Calculated properties

When the transition state in the aqueous cleavage of the Y-O bond of Y(OH)2(H2O)-OY(OH)2(H2O) (a cluster model of Y2O3) by water (3 further explicit waters, in pure water, hydrolysis; at this point: Y-O breaks) is calculated with ωB97M-V/SMD//B3LYP-D4, the Wiberg bond index of the Y–O bond to the leaving group is 0.09.